With PBE0-D3(BJ)/SMD//B3LYP-D4, we obtain for the aqueous-phase reaction between HCl and Ge(OH)3(OSiH3) forming SiH3(OH) and GeCl(OH)3 (purely implicit solvation in pure water, undissociated molecules at 1 M) (remark: checked against only a few measurements) a ΔG_rxn at 25 °C of -31.1 kJ mol⁻¹.